Formula & Space group & Case & Theory & Remark & Result \\
\hline
OH-terminated α-cristobalite SiO$_{2}$(101) with 4.9 single Si-OH groups per nm² & - & band of the symmetric C-H stretch of CH3 bonded to N (4 modes per cell) at the reacting site after the step O-H* + HfCp(NMe2)3 → O-Hf(C5H5)(NMe2)2* + HNMe2, 1.6 nm² cell & DFT (PBEsol) & not checked against measurements; the product may have lower forms; rough, from few k-points & sum of the two in-plane components of the infrared intensity per cell 210 km/mol \\
the aqueous equilibrium [Ce(H2O)9]⁴⁺ + C2O4²⁻ ⇌ [Ce(C2O4)(H2O)6]²⁺ + 3 H2O & - & ligand, in any protonation state: oxalate & ωB97M-V/SMD//B3LYP-D4 with no outer waters & this method missed its lab check; the method's mean absolute error on like measurements is 8.1 log units & common logarithm of the equilibrium binding constant at 25 °C 26.8; standard molar Gibbs energy of reaction at 25 °C -153.0 kJ mol⁻¹ \\
B2 YRh & Pm-3m & r2SCAN structure & DFT (PBEsol) & - & ρ₀λ product (constant mean free path approximation) 15.0 ×10⁻¹⁶ Ω m² \\
gaseous MnI(CO)2⁻ & - & quartet, anion of: dicarbonyliodomanganese & r2SCAN-D4//ωB97X-D3(BJ) & the doublet is spin-contaminated, so the true gap may differ much & change in electronic energy from quartet to doublet 0.02 eV \\
baddeleyite-type hafnium dioxide & - & complex formed by a H interstitial and Hf-site Zr (H$_\text{i}$–Zr$_\text{Hf}$), net spin 0 μB at charge +1 and 1 μB at charge 0 & DD-r2SCAN & one charge is never the lowest (negative U); such values missed their lab check & E$_{opt}$ (vertical), electron photoionization to the conduction band from charge 0 1.98 eV \\
a single Ir adatom on Ir(111) with Zr in a quarter of its top layer & - & - & r2SCAN+rVV10 & not checked against measurements; functionals disagree on its spin; the added element's arrangement is assumed & E$_{a}$ for hopping along the fast-diffusion direction 0.822 eV; E$_{exch}$, barrier for swapping with a top-layer atom 1.241 eV \\
the reaction Al(N(CH3)2)3Br* → Al(N(CH3)2)2Br* + N(CH3)2* on Al-terminated γ-TiAl(110) & - & - & r2SCAN+rVV10//rev-vdW-DF2 & this method puts whole depositions too far uphill; the slab's lower magnetic state isn't used & reaction energy with each species adsorbed separately -0.60 eV \\
bare Ru(0001) & - & band of the Mo-F stretch of F bonded to Mo (one mode per cell) at the reacting site after the step MoF6 → MoF5* + F*, 1.0 nm² cell & rev-vdW-DF2 & not checked against measurements; the product may have lower forms & IR intensity per cell with the field normal to the surface 48 km/mol \\